Simulation summary

Formula  System  Method  Remark  Result
reaction CH4* → CH3* + H* on tetragonal WSi2(112)  -  non-spin-polarized r2SCAN+rVV10//rev-vdW-DF2 in VASP  the same calculation in rev-vdW-DF2 missed its lab check; these minima needn't be the lowest  intrinsic forward barrier from the minimum immediately before the transition state 1.402 eV; reverse activation energy relative to the adjacent product-side local minimum 1.808 eV
glassy InGaZnO4  O atom (bonded to 2 In and 1 Ga; 3.31 Å from the defect) at an O vacancy (charge 0; the missing O was bonded to 1 In and 2 Ga; nearest metals Ga at 1.9 Å, In at 2.2 Å, Ga at 3.0 Å, In at 3.0 Å and Zn at 3.5 Å)  DFT (r2SCAN)  not checked against measurements; a learned potential made the glass; includes a lasting rearrangement of the glass; with the core hole its sign may differ  initial-state chemical shift of the O 1s binding energy from its mean in the defect-free film 0.08 eV; O 1s BE shift (initial state only, same atom, defective minus pristine) 0.09 eV